DFT results

Within rev-vdW-DF2, HCOO on EtCp-precovered Rh(111) (1.9 EtCp/nm²) (in-plane cell area 1.57 nm²) is found to have a d_min(O–Rh), adsorbate O to surface Rh of 2.13 Å, an O–C bond distance in the adsorbate of 1.26 Å and a C–H bond distance in the adsorbate of 1.11 Å.